formula, space group, functional, computed energy gap [eV]
Y3Mn4Sn4 intermetallic, Immm, HSEsol, 0.00